Computed values

CrTa2S6 in P-31m was studied in rev-vdW-DF2, where its magnetic moment equals 0.2 Bohr magnetons per atom. Within PBEsol, CuCo7 in Fm-3m is found to have a magnetic moment of 1.4 Bohr magnetons per atom. Within LDA, Co3PtNi2 in P3m1 is found to have a magnetic moment of 1.1 Bohr magnetons per atom. Within PBEsol, Sc6IrCo5 in Cmmm (+4.5% uniaxial strain along [001], other dimensions held) is found to have a magnetic moment of 0.1 Bohr magnetons per atom. PuCeBa2O6 in Fm-3m was studied in r2SCAN, where its magnetic moment equals 0.4 Bohr magnetons per atom. CrCoRbF6 in P312 was studied in PBEsol+SOC, where its magnetic moment equals 0.7 Bohr magnetons per atom. Within PBEsol, UNa2Br6 in Fm-3m is found to have a magnetic moment of 0.2 Bohr magnetons per atom. Within PBEsol, Co2SrBa3O9 in P-3m1 is found to have a magnetic moment of 0.3 Bohr magnetons per atom. wolframite-type MoNiO4 (under biaxial strain of -3% in the (001) plane, other dimensions fixed) was studied in HSE06, where its magnetic moment equals 0.3 Bohr magnetons per atom. Mn3Pt4Ni in Cmmm (+1.2% uniaxial strain along [100]) was studied in PBEsol, where its magnetic moment equals 0.0 Bohr magnetons per atom. Within r2SCAN, In3Ni2Mn in P4/mmm (P = 4.5 GPa) is found to have a magnetic moment of 0.0 Bohr magnetons per atom. Al2Ir2Fe2MnTi in Fmm2 was studied in PBEsol, where its magnetic moment equals 0.4 Bohr magnetons per atom.